Q: What does r²SCAN+U give for tetragonal barium iron titanium oxide (Ba$_{2}$FeTiO$_{6}$) (P4/mmm, #123)?
A: The net spin moment is 0.40 μB per atom.

Task: estimate the r²SCAN+rVV10 result for rhombohedral scandium aluminum fluoride (ScAlF$_{6}$) (R-3, #148).
Answer: net spin moment 0.00 μB per atom

Q: What does r²SCAN give for tetragonal Pa-Sc compound Pa$_{9}$Sc (P4/nmm, #129)?
A: The net spin moment is 0.00 μB per atom.

Q: What does GGA-PBE give for Zr2Ir (I4/mcm)?
A: The net spin moment is 0.00 μB per atom.

Task: estimate the r²SCAN+rVV10 result for Ca3Be4Zn2As6 (C2/m).
Answer: net spin moment 0.00 μB per atom

Task: estimate the r²SCAN+rVV10 result for trigonal hafnium selenide (Hf$_{2}$Se) (P-3m1, #164).
Answer: net spin moment 0.00 μB per atom

Task: estimate the r²SCAN+rVV10 result for monoclinic rubidium iodide (RbI$_{2}$) (P2$_{1}$/c, #14).
Answer: net spin moment 0.00 μB per atom

Q: What does GGA-PBE give for tetragonal La-Ag compound La$_{2}$Ag (I4/mmm, #139)?
A: The net spin moment is 0.00 μB per atom.

Q: What does vdW-DF3-opt2 give for rhombohedral La$_{3}$Te$_{2}$Br$_{2}$ (R-3m, #166)?
A: The net spin moment is 0.00 μB per atom.

Q: What does r²SCAN give for tetragonal lanthanum nickel phosphide (LaNiP) (I4$_{1}$md, #109)?
A: The net spin moment is 0.00 μB per atom.

Task: estimate the r²SCAN+D4 result for ThTeO4 (Pbcn).
Answer: net spin moment 0.00 μB per atom

Q: What does r²SCAN+rVV10 give for triclinic cesium indium hafnium oxide (CsInHf$_{2}$O$_{6}$) (P-1, #2)?
A: The net spin moment is 0.00 μB per atom.

Q: What does r²SCAN give for hexagonal lithium chloride (LiCl) (P6$_{3}$mc, #186)?
A: The net spin moment is 0.00 μB per atom.

Task: estimate the vdW-DF3-opt2 result for monoclinic ThTe$_{2}$I$_{2}$ (C2/m, #12).
Answer: net spin moment 0.00 μB per atom

Task: estimate the r²SCAN+rVV10 result for cubic indium tantalum selenide (In$_{3}$TaSe$_{4}$) (I-43m, #217).
Answer: net spin moment 0.00 μB per atom

Task: estimate the r²SCAN result for orthorhombic rhodium tin silicide (Rh$_{3}$SnSi$_{2}$) (Cmcm, #63).
Answer: net spin moment 0.00 μB per atom

Q: What does r²SCAN+rVV10 give for GeClF3 (R3m)?
A: The net spin moment is 0.00 μB per atom.

Q: What does GGA-PBE give for tetragonal cesium ruthenium selenide (CsRu$_{2}$Se$_{2}$) (I4/mmm, #139)?
A: The net spin moment is 0.00 μB per atom.

Q: What does r²SCAN give for cubic RbBF$_{4}$ (P-43m, #215)?
A: The net spin moment is 0.00 μB per atom.

Q: What does r²SCAN give for orthorhombic lithium platinum silicide (Li$_{2}$PtSi$_{3}$) (Cmcm, #63)?
A: The net spin moment is 0.00 μB per atom.

Task: estimate the r²SCAN+rVV10 result for Hf3Rh4Cd2 (I4/mmm).
Answer: net spin moment 0.00 μB per atom

Q: What does r²SCAN give for orthorhombic hafnium phosphide (Hf$_{3}$P$_{2}$) (Pnma, #62)?
A: The net spin moment is 0.00 μB per atom.

Q: What does r²SCAN+rVV10 give for W2MoSe6 (Cmcm)?
A: The net spin moment is 0.00 μB per atom.

Task: estimate the GGA-PBE result for trigonal cesium protactinium arsenide (Cs$_{2}$Pa$_{6}$As$_{9}$) (P-31m, #162).
Answer: net spin moment 0.00 μB per atom

Q: What does r²SCAN give for orthorhombic BeSiAs$_{2}$ (Pmc2$_{1}$, #26)?
A: The net spin moment is 0.00 μB per atom.

Task: estimate the r²SCAN result for NdNiSb (P63mc) (remark: 4f moments left out).
Answer: net spin moment 0.00 μB per atom

Task: estimate the GGA-PBE result for hexagonal La-Rh compound LaRh (P6$_{3}$/mmc, #194).
Answer: net spin moment 0.00 μB per atom

Q: What does r²SCAN give for Ra2LaTaO6 (C2/m)?
A: The net spin moment is 0.00 μB per atom.

Q: What does r²SCAN give for Ba4Sc2Si2O11 (R-3m)?
A: The net spin moment is 0.00 μB per atom.

Task: estimate the r²SCAN result for NiGeTe (Pca21).
Answer: net spin moment 0.00 μB per atom

Q: What does r²SCAN+rVV10 give for orthorhombic lithium protactinium oxide (LiPaO$_{3}$) (Cmcm, #63)?
A: The net spin moment is 0.00 μB per atom.

Task: estimate the GGA-PBE result for rhombohedral Ba-Ce-Rh compound BaCe$_{2}$Rh$_{6}$ (R-3m, #166).
Answer: net spin moment 0.00 μB per atom